Calculated properties

| Formula | Space group | Case | Method | Remark | Result |
|---|---|---|---|---|---|
| S8TaW3 | Pmm2 | (010) biaxial strain, ε = -2% | rev-vdW-DF2 | - | density of states within about 0.4 eV of the Fermi level 0.281 states/eV per atom; energy relative to the unstrained cell 13.84 meV/atom; mean in-plane stress, positive in tension -6.112 GPa |
| CaPd5 | P6/mmm | - | GGA-PBE | - | density of states within about 0.2 eV of the Fermi level 0.935 states/eV per atom |
| CdO4Sn3 | - | 2D sheet, uniaxial strain of +2% in the sheet plane, transverse to the shortest primitive vector, no Poisson relaxation | LDA | doubtful | electron affinity 2.5 eV |
| AlB3N3P | Pmm2 | at 1.5 GPa | PBE+D3(BJ) | - | mean electron mass 0.43 m_e |
| AgCo | P-6m2 | - | MACE-MPA-0 (machine-learned potential) | - | elastic constant C44 34.65 GPa; Poisson's ratio (Hill average) 0.343; longitudinal speed of sound in a polycrystal 4.583 km/s; transverse speed of sound in a polycrystal 2.240 km/s; elastic Debye temperature 305.7 K |
| O8SiTi3 | C2/m | - | GLLB-SC | - | computed band gap 3.4 eV |
| Ge2PbTe3 | P-3m1 | - | GGA-PBE | - | lattice constant a 4.361 Å; lattice constant c 10.85 Å; density 6.833 g/cm³; mean distance to the nearest neighbour 3.062 Å |
| HfO4Zr | Pc | (001) biaxial strain, ε = -1% | GGA-PBEsol | - | volume 11 Å³/atom |
| CoNi3Si8 | C2/m | (100) biaxial strain, ε = -2% | vdW-DF-C09 | - | volume 13 Å³/atom |
| Al2AsP | P3m1 | - | GGA-PBE | without LO-TO splitting | top optical phonon 404 cm-1 |
| Sn2CSi | P-4m2 | - | TPSS | - | computed band gap 0.0 eV |
| Mn3Co3Ga2 | P-4m2 | - | LDA | - | net moment 1.2 μB/atom |